Simulation summary

DFT (r2SCAN) gives Cr2C [Fddd] (-1.5% biaxial strain in the (001) plane) (remark: doubtful) an energy relative to the unstrained cell of 8.262 meV/atom.